Formula & Symmetry & Method & Remark & Result \\
\hline
orthorhombic CsMoO$_6$I & Pna2$_1$ & DFT-r2SCAN & signs depend on the cell's orientation & piezoelectric strain tensor component d$_{15}$ 24.7 pC/N; piezoelectric strain tensor component d$_{24}$ 29.3 pC/N; piezoelectric strain tensor component d$_{31}$ -9.6 pC/N; piezoelectric strain tensor component d$_{32}$ -6.5 pC/N; piezoelectric strain tensor component d$_{33}$ 35.2 pC/N \\
monoclinic BiLaCaSrO$_6$ & Pc & DFT-r2SCAN & signs depend on the cell's orientation & piezoelectric strain tensor component d$_{11}$ 1.7 pC/N; piezoelectric strain tensor component d$_{12}$ 0.0 pC/N; piezoelectric strain tensor component d$_{13}$ -0.9 pC/N; piezoelectric strain tensor component d$_{15}$ 1.8 pC/N; piezoelectric strain tensor component d$_{24}$ -2.6 pC/N; piezoelectric strain tensor component d$_{26}$ 0.0 pC/N \\
cubic BeTe & F$\bar{4}$3m & DFT-r2SCAN & signs depend on the cell's orientation & piezoelectric strain tensor component d$_{14}$ -4.8 pC/N \\
BaAg2SiSe2S2 & C2 & r2SCAN+rVV10 and r2SCAN & signs depend on the cell's orientation & piezoelectric strain tensor component d$_{14}$ -1.7 pC/N; piezoelectric strain tensor component d$_{16}$ -5.2 pC/N; piezoelectric strain tensor component d$_{21}$ -1.8 pC/N; piezoelectric strain tensor component d$_{22}$ 0.9 pC/N; piezoelectric strain tensor component d$_{23}$ -1.2 pC/N; piezoelectric strain tensor component d$_{25}$ 12.0 pC/N \\
orthorhombic LuGd$_7$O$_{12}$ & I2$_1$2$_1$2$_1$ & r2SCAN and HSE06 & signs depend on the cell's orientation & piezoelectric strain tensor component d$_{14}$ 0.0 pC/N; piezoelectric strain tensor component d$_{25}$ 0.0 pC/N; piezoelectric strain tensor component d$_{36}$ 0.2 pC/N \\
tetragonal AlIn$_2$As$_3$ & I$\bar{4}$m2 & r2SCAN+rVV10 and r2SCAN & signs depend on the cell's orientation & piezoelectric strain tensor component d$_{15}$ -1.2 pC/N; piezoelectric strain tensor component d$_{31}$ -0.4 pC/N \\
trigonal NbTaMgBa$_3$O$_9$ & P3m1 & DFT-r2SCAN & signs depend on the cell's orientation & piezoelectric strain tensor component d$_{15}$ 4.4 pC/N; piezoelectric strain tensor component d$_{22}$ 1.7 pC/N; piezoelectric strain tensor component d$_{31}$ 0.4 pC/N; piezoelectric strain tensor component d$_{33}$ 0.4 pC/N \\
defect chalcopyrite Ga$_2$CdS$_4$ & I$\bar{4}$ & DFT-r2SCAN & signs depend on the cell's orientation & piezoelectric strain tensor component d$_{14}$ 5.9 pC/N; piezoelectric strain tensor component d$_{15}$ -2.4 pC/N; piezoelectric strain tensor component d$_{31}$ -2.0 pC/N; piezoelectric strain tensor component d$_{36}$ 8.4 pC/N \\
Ca2Mg2GeSi & P4mm & DFT-r2SCAN & signs depend on the cell's orientation & piezoelectric strain tensor component d$_{15}$ 0.0 pC/N; piezoelectric strain tensor component d$_{31}$ 0.0 pC/N; piezoelectric strain tensor component d$_{33}$ 0.2 pC/N \\
α-BiB3O6 & C2 & DFT-r2SCAN & signs depend on the cell's orientation & piezoelectric strain tensor component d$_{14}$ -15.6 pC/N; piezoelectric strain tensor component d$_{16}$ -11.6 pC/N; piezoelectric strain tensor component d$_{21}$ 13.3 pC/N; piezoelectric strain tensor component d$_{22}$ -39.3 pC/N; piezoelectric strain tensor component d$_{23}$ 0.2 pC/N; piezoelectric strain tensor component d$_{25}$ 16.9 pC/N \\
tetragonal Be$_2$GeSiP$_4$ & I$\bar{4}$ & DFT-r2SCAN & signs depend on the cell's orientation & piezoelectric strain tensor component d$_{14}$ -1.8 pC/N; piezoelectric strain tensor component d$_{15}$ 0.0 pC/N; piezoelectric strain tensor component d$_{31}$ -0.1 pC/N; piezoelectric strain tensor component d$_{36}$ -1.4 pC/N \\
Ba4Si2Te5Se3 & P1 & r2SCAN+rVV10 and r2SCAN & signs depend on the cell's orientation & piezoelectric strain tensor component d$_{21}$ -0.6 pC/N; piezoelectric strain tensor component d$_{22}$ 0.9 pC/N; piezoelectric strain tensor component d$_{23}$ -0.1 pC/N; piezoelectric strain tensor component d$_{24}$ -2.0 pC/N; piezoelectric strain tensor component d$_{25}$ -0.9 pC/N; piezoelectric strain tensor component d$_{26}$ 0.3 pC/N \\
monoclinic HgAg$_2$SiTe$_3$Se & Cm & r2SCAN+rVV10 and r2SCAN & signs depend on the cell's orientation & piezoelectric strain tensor component d$_{11}$ -51.8 pC/N; piezoelectric strain tensor component d$_{12}$ 14.4 pC/N; piezoelectric strain tensor component d$_{13}$ 31.2 pC/N; piezoelectric strain tensor component d$_{15}$ 5.2 pC/N; piezoelectric strain tensor component d$_{24}$ -9.1 pC/N; piezoelectric strain tensor component d$_{26}$ 2.8 pC/N \\
orthorhombic RbIO$_2$F$_2$ & Pca2$_1$ & DFT-r2SCAN & signs depend on the cell's orientation & piezoelectric strain tensor component d$_{15}$ 14.8 pC/N; piezoelectric strain tensor component d$_{24}$ 5.0 pC/N; piezoelectric strain tensor component d$_{31}$ 1.8 pC/N; piezoelectric strain tensor component d$_{32}$ -13.4 pC/N; piezoelectric strain tensor component d$_{33}$ 22.3 pC/N \\
monoclinic Zn$_2$P$_2$S$_7$ & C2 & DFT-r2SCAN & signs depend on the cell's orientation & piezoelectric strain tensor component d$_{14}$ 3.5 pC/N; piezoelectric strain tensor component d$_{16}$ -5.7 pC/N; piezoelectric strain tensor component d$_{21}$ 0.0 pC/N; piezoelectric strain tensor component d$_{22}$ 1.2 pC/N; piezoelectric strain tensor component d$_{23}$ 1.2 pC/N; piezoelectric strain tensor component d$_{25}$ -1.9 pC/N \\
hexagonal CuY$_3$GeS$_7$ & P6$_3$ & DFT-r2SCAN & signs depend on the cell's orientation & piezoelectric strain tensor component d$_{14}$ 1.8 pC/N; piezoelectric strain tensor component d$_{15}$ 6.3 pC/N; piezoelectric strain tensor component d$_{31}$ 23.1 pC/N; piezoelectric strain tensor component d$_{33}$ -66.9 pC/N \\
Cu2CdSiTeS3 & Cm & DFT-r2SCAN & signs depend on the cell's orientation & piezoelectric strain tensor component d$_{11}$ 0.4 pC/N; piezoelectric strain tensor component d$_{12}$ 0.6 pC/N; piezoelectric strain tensor component d$_{13}$ -2.2 pC/N; piezoelectric strain tensor component d$_{15}$ 7.0 pC/N; piezoelectric strain tensor component d$_{24}$ -6.2 pC/N; piezoelectric strain tensor component d$_{26}$ -2.6 pC/N \\
Se2S & P21 & r2SCAN+rVV10 and r2SCAN & signs depend on the cell's orientation & piezoelectric strain tensor component d$_{34}$ 7.7 pC/N; piezoelectric strain tensor component d$_{36}$ 13.2 pC/N \\
orthorhombic WSr$_3$N$_4$ & Pmn2$_1$ & DFT-r2SCAN & signs depend on the cell's orientation & piezoelectric strain tensor component d$_{15}$ 6.4 pC/N; piezoelectric strain tensor component d$_{24}$ 6.2 pC/N; piezoelectric strain tensor component d$_{31}$ 18.2 pC/N; piezoelectric strain tensor component d$_{32}$ 14.5 pC/N; piezoelectric strain tensor component d$_{33}$ -42.7 pC/N \\
trigonal SrSbAsO$_6$ & P312 & DFT-r2SCAN & signs depend on the cell's orientation & piezoelectric strain tensor component d$_{14}$ -2.6 pC/N; piezoelectric strain tensor component d$_{22}$ 1.9 pC/N \\
LaCuFeO4(O2) & P1 & r2SCAN+U and HSE06 & signs depend on the cell's orientation & piezoelectric strain tensor component d$_{11}$ 5.0 pC/N; piezoelectric strain tensor component d$_{12}$ -1.8 pC/N; piezoelectric strain tensor component d$_{13}$ -4.1 pC/N; piezoelectric strain tensor component d$_{14}$ -2.2 pC/N; piezoelectric strain tensor component d$_{15}$ -11.4 pC/N; piezoelectric strain tensor component d$_{16}$ -7.7 pC/N \\
hexagonal AlMnGd$_3$S$_7$ & P6$_3$ & r2SCAN and HSE06 & signs depend on the cell's orientation & piezoelectric strain tensor component d$_{14}$ 0.2 pC/N; piezoelectric strain tensor component d$_{15}$ 0.6 pC/N; piezoelectric strain tensor component d$_{31}$ 4.9 pC/N; piezoelectric strain tensor component d$_{33}$ -17.6 pC/N \\
orthorhombic TaCu$_2$RbTe$_4$ & Ama2 & r2SCAN+rVV10 and r2SCAN & signs depend on the cell's orientation & piezoelectric strain tensor component d$_{15}$ 9.3 pC/N; piezoelectric strain tensor component d$_{24}$ 3.3 pC/N; piezoelectric strain tensor component d$_{31}$ -0.8 pC/N; piezoelectric strain tensor component d$_{32}$ 0.2 pC/N; piezoelectric strain tensor component d$_{33}$ 1.7 pC/N \\
TiNb(PO4)3 & R3c & DFT-r2SCAN & signs depend on the cell's orientation & piezoelectric strain tensor component d$_{15}$ 0.5 pC/N; piezoelectric strain tensor component d$_{22}$ 0.3 pC/N; piezoelectric strain tensor component d$_{31}$ 0.3 pC/N; piezoelectric strain tensor component d$_{33}$ -2.3 pC/N \\